Simulation summary

Formula  Space group  Theory  Remark  Result
Ca$_{3}$N$_{2}$  R$\bar{3}$c  the Wannier-Mott model (on r²SCAN's masses and permittivity)  by the Wannier-Mott model  computed exciton binding energy included in the optical gap 0.10 eV
ordered Mg$_{0.8}$Zn$_{0.2}$O  C2/m  r²SCAN  -  phononic thermal conductivity κ$_{ph}$ parallel to the crystallographic a axis at 300 K from the BTE at the r2SCAN level 15.70 W/m·K; κ$_{lat}$,b (300 K, BTE, r2SCAN) 21.11 W/m·K; lattice thermal conductivity κ$_{L}$ in the c direction at 300 K from the phonon BTE with the r2SCAN functional 13.97 W/m·K; phonon mean free path at which the normalized cumulative κ$_{L}$ reaches 0.5 (BTE with r2SCAN, T = 300 K) 53.5 nm; isotropic average of the lattice thermal conductivity tensor at 300 K without isotopic disorder (phonon Boltzmann equation, r2SCAN meta-GGA) 16.85 W/m·K; four-phonon contribution to the total scattering rate of heat-carrying phonons at 300 K (BTE, r2SCAN) 8.0 %